| compound | system | functional | remark | result |
|---|---|---|---|---|
| α-cristobalite SiO₂(101) terminated by 4.9 non-geminal single silanol groups per nm² | reaction O-H* + MoCl5 → O-MoCl4* + HCl (first ligand exchange), 1.63 nm² slab cell | transition-state theory on HSE06-D3(BJ)//r2SCAN+rVV10 with a CCSD(T) cluster correction | r2SCAN+rVV10 missed its lab check on barriers | log10 of the rate constant of crossing the barrier in s⁻¹ (from the adsorbed state, 400 °C) 8.0 |
| H/Si(110) | reaction H* + H* → H2(g) (recombinative desorption) at two top atoms that surface each other across a trough (Si-H and Ge-H), 1.25 nm² slab cell | transition-state theory on rev-vdW-DF2//r2SCAN+rVV10 | r2SCAN+rVV10 missed its lab check on barriers | log10 of the rate constant of crossing the barrier in s⁻¹ (400 °C) -0.2; log10 of the rate constant of crossing the barrier in s⁻¹ (600 °C) 3.2; log10 of the rate constant of crossing the barrier in s⁻¹ (800 °C) 5.4; log10 of the rate constant of crossing the barrier in s⁻¹ (1000 °C) 6.8 |
| Si(100)-(2×1):H with one H on each dimer atom | etch step (*Si)2(*SiH)SiH + H2O(g) + NH3(g) → (*Si)2(*SiH)Si(OH) + H2(g) + NH3(g) (H2O replacing H, with NH3 as the proton's relay), lateral cell area of 1.18 nm² | transition-state theory on ωB97M-V//r2SCAN+rVV10 with a CCSD(T) cluster correction | r2SCAN+rVV10 missed its lab check on barriers; the saddle may be that of another motion | log10 of the rate constant of crossing the barrier in s⁻¹ (from the adsorbed state, 25 °C) -5.9; log10 of the rate constant of crossing the barrier in s⁻¹ (from the adsorbed state, 250 °C) 1.1; log10 of the rate constant of crossing the barrier in s⁻¹ (from the adsorbed state, 600 °C) 4.7 |